PET-OMat-S (machine-learned potential) predicts that Hf3Zr3C2N2 (Pm) (2 + 2 superlattice) has a formation energy per atom of -1.16 eV atom⁻¹. PET-OMAD-S (machine-learned potential) gives SrAl4 (I4/mmm) a formation energy per atom of -0.21 eV atom⁻¹. optB86b-vdW gives Sc2TaVAl2As2 (Pm, monoclinic) ((1+1) SL) (remark: doubtful: it includes the strain energy of another functional's geometry) a formation energy per atom of -0.43 eV atom⁻¹. MACE-MPA-0 (machine-learned potential) gives antiperovskite lithium oxybromide (Pm-3m, cubic) a formation energy per atom of -1.78 eV atom⁻¹. r²SCAN predicts that BaSrHfSnO6 (F-43m, cubic) ((1+1) SL) has a formation energy per atom of -3.13 eV atom⁻¹. MACE-MPA-0 (machine-learned potential) predicts that SrPd2AsP (I4mm, tetragonal) has a formation energy per atom of -0.79 eV atom⁻¹. GGA-PBEsol gives MnCoPt3Ni3 (Pmmm, orthorhombic) ((2+2) SL) a formation energy per atom of -0.14 eV atom⁻¹. GGA-PBEsol gives NbSiCSn (Pmn2_1, orthorhombic) a formation energy per atom of 0.19 eV atom⁻¹. PBE+D3(BJ) gives a 2D form of tantalum disulfide (TaS2) a formation energy per atom of -1.08 eV atom⁻¹. PET-OMat-S (machine-learned potential) gives Cd2Hg2Zn2Se3S3 (Pm, monoclinic) ((1+1) SL) a formation energy per atom of -0.49 eV atom⁻¹. SevenNet-l3i5 (machine-learned potential) gives MgGeO3 (Cm) a formation energy per atom of -1.93 eV atom⁻¹. In experiments on MgGeO3 (phase not stated), the formation enthalpy is -1208.3 kJ/mol (298 K). GGA-PBE gives LaTaO4 (C2/c) a formation energy per atom of -3.26 eV atom⁻¹. MACE-MPA-0 (machine-learned potential) predicts that HgGeN2 (P3m1, trigonal) has a formation energy per atom of 0.60 eV atom⁻¹. GGA-PBE predicts that La2MnCoSiGe (Pmm2, orthorhombic) ((1+1) SL) (remark: doubtful: it includes the strain energy of another functional's geometry) has a formation energy per atom of -0.52 eV atom⁻¹. GGA-PBE gives PdBrCl (P2/c, monoclinic) ((2+2) SL) (remark: doubtful: it includes the strain energy of another functional's geometry) a formation energy per atom of -0.43 eV atom⁻¹. PET-OMat-S (machine-learned potential) predicts that Sc2PBi (R-3m, rhombohedral) has a formation energy per atom of -1.06 eV atom⁻¹. MACE-MPA-0 (machine-learned potential) gives BaTaO3 (Pm-3m) a formation energy per atom of -3.00 eV atom⁻¹. GGA-PBE gives Cs2PtC2 (P-3m1) (remark: doubtful: it includes the strain energy of another functional's geometry) a formation energy per atom of -0.19 eV atom⁻¹. MACE-MPA-0 (machine-learned potential) predicts that Sr2TaSnO6 (P4/mmm, tetragonal) has a formation energy per atom of -2.68 eV atom⁻¹. GGA-PBEsol gives CrB-type nickel monoboride a formation energy per atom of -0.30 eV atom⁻¹. In the lab, NiB (Cmcm) shows a formation enthalpy of -46.4 kJ/mol, or -0.24 eV/atom (orthorhombic, 298 K). GGA-PBE predicts that cubic strontium fluoride has a formation energy per atom of -3.92 eV atom⁻¹. Experimentally, it has a formation enthalpy of -1216.3 kJ/mol (298 K). GGA-PBEsol predicts that ordered PdGe0.5Si0.5 (Pmc2_1, orthorhombic) (remark: doubtful: it includes the strain energy of another functional's geometry) has a formation energy per atom of -0.55 eV atom⁻¹. GGA-PBEsol predicts that CoNiGe4 (P4/mmm, tetragonal) has a formation energy per atom of -0.24 eV atom⁻¹. PBE+D3(BJ) predicts that VSnSe2S2 (P3m1, trigonal) ((2+2) SL) has a formation energy per atom of -0.55 eV atom⁻¹. GGA-PBE predicts that AgCuIn2Se2S2 (P-4) (2 + 2 superlattice) has a formation energy per atom of -0.44 eV atom⁻¹. PET-OMAD-S (machine-learned potential) gives HfNbCN (P3m1, trigonal) a formation energy per atom of -1.20 eV atom⁻¹. r²SCAN predicts that MgZnHgTe3 (Imm2, orthorhombic) has a formation energy per atom of -0.59 eV atom⁻¹. GGA-PBEsol gives anti-K2NiF4-type Ca4As2O a formation energy per atom of -1.76 eV atom⁻¹. GGA-PBE predicts that tungsten mononitride (WN) (P6_3/mmc, hexagonal) has a formation energy per atom of -0.17 eV atom⁻¹. In the lab, WN (phase not stated) shows a formation enthalpy of -24 kJ/mol. LDA gives a 2D form of indium monotelluride (InTe) a formation energy per atom of -0.24 eV atom⁻¹. LDA predicts that a 2D form of cadmium fluoride (CdF2) (remark: doubtful: it includes the strain energy of another functional's geometry) has a formation energy per atom of -2.14 eV atom⁻¹. optB86b-vdW predicts that LiAl3 (I4/mmm, tetragonal) (remark: doubtful: it includes the strain energy of another functional's geometry) has a formation energy per atom of -0.10 eV atom⁻¹.